Simulation summary

Crystal & Symmetry & System & Theory & Remark & Result \\
\hline
Cd₅OS₄ & I4̄m2, tetragonal & Hᵢ, Δμ at the growth limit of lowest defect ΔH_f & r2SCAN with HSE06 band edges & - & formation energy at the VBM for charge state +1 -1.33 eV; formation energy at the VBM for charge state 0 0.39 eV \\
GaVO4 & Cmcm & interstitial Ga & HSE06 & further charges may be stable & trap level E_t − E_v (+3/+2) 1.16 eV; trap depth E_c − E_t (+3/+2) 3.61 eV; trap level E_t − E_v (+2/+1) 2.85 eV; trap depth E_c − E_t (+2/+1) 1.91 eV; trap level E_t − E_v (+1/0) 3.87 eV; trap depth E_c − E_t (+1/0) 0.90 eV \\
Bi₁.₅Tb₀.₅S₃ & Pnma, orthorhombic & random substitutional alloy & r2SCAN+rVV10 & - & formation energy per atom -0.93 eV atom⁻¹ \\
MgCdSe₂ & P4̄m2, tetragonal & (001) face, half a layer of Cd termination above Se & r2SCAN+rVV10 & - & tensile surface stress τ averaged over in-plane directions -0.1 N/m \\
sapphire (Al₂O₃) & - & Mg_Al–Si_Al pair & HSE06 & - & magnetic moment (q = +1) 1 Bohr magnetons; magnetic moment (q = 0) 0 Bohr magnetons; magnetic moment (q = -2) 0 Bohr magnetons \\
Zn2Si2AsP3 & C2 & As vacancy & r2SCAN with HSE06 band edges & - & emission linewidth at 300 K for electron capture by the +1 charge state 0.26 eV \\
SrRuTaO₆ & P312, trigonal & (101̄1) face, 2 O termination above Ta, from the bulk band edges & r²SCAN & - & electron affinity χ 5.05 eV \\
V₂AlC MAX phase & - & dilute N_C & r²SCAN & - & solution enthalpy at the solid solubility limit 0.02 eV; volume change of the host lattice -1.6 Å³ per solute atom \\
orthorhombic Bi₂Se₃ & - & vanadium substituting for Bi, Wyckoff site 4c, atomic coordinates 0.34, 0.25, 0.96 & r2SCAN+rVV10 with HSE06 band edges & - & zero-phonon line energy E_ZPL for capture of an electron by the defect with charge +1 0.93 eV; reorganization energy for electron capture by the q = +1 defect 0.41 eV; ⟨ħω⟩ (e⁻ capture, initial q = +1) 21 meV; Huang–Rhys factor (lower bound) for electron capture in the +1 charge state 19.4; classical electron capture barrier for charge state +1 0.16 eV; free-to-bound emission peak (radiative electron capture, initial q = +1) 0.52 eV \\
Zr₂Pt₂GaSb & I4̄2d, tetragonal & v_Ga & r2SCAN with HSE06 band edges & further charges may be stable & number of unpaired electrons in the 0 charge state 3; number of unpaired electrons in the -1 charge state 2; number of unpaired electrons in the -2 charge state 1; number of unpaired electrons in the -3 charge state 0.00 \\
Sr₂MnGaO₅ & Ima2, orthorhombic & (110) face, half a layer of Mn termination above SrO & r2SCAN+U & - & E_SS − E_V (filled surface states) 0.41 eV; tensile surface stress τ averaged over in-plane directions 0.0 N/m \\
BiCuO2 & P21/m & Sn on Bi's site, in the growth that favours it most & r2SCAN+rVV10 with HSE06 band edges & - & formation energy with the Fermi level at midgap 1.66 eV \\
CaY₂O₄ & Cmcm, orthorhombic & N_O, Wyckoff site 4a, x = 0, y = 0, z = 0 & r2SCAN with HSE06 band edges & - & number of unpaired electrons in the +1 charge state 2; number of unpaired electrons in the 0 charge state 1; number of unpaired electrons in the -1 charge state 0.00 \\
SrSiO3 & P-1 & Si vacancy, site 2i at 0.38 0.66 0.71, in the growth that favours it most & r2SCAN with HSE06 band edges & further charges may be stable & formation energy at the VBM for charge state +2 2.82 eV; formation energy at the VBM for charge state +1 3.53 eV; formation energy at the VBM for charge state 0 5.16 eV; formation energy at the VBM for charge state -1 6.88 eV; formation energy at the VBM for charge state -2 9.90 eV; formation energy at the VBM for charge state -3 14.19 eV \\
Ca₃ZrSi₂O₉ & P2₁/c, monoclinic & P_Si, atomic position 4e: 0.4, 0.14, 0.81 & r2SCAN with HSE06 band edges & further charges may be stable & number of unpaired electrons in the +1 charge state 0.00; number of unpaired electrons in the 0 charge state 1; number of unpaired electrons in the -1 charge state 0.00 \\
CuAl3As2Se2 & P-4m2 & F on Se's site, in the growth that favours it most & r2SCAN with HSE06 band edges & - & formation energy with the Fermi level at midgap 2.39 eV \\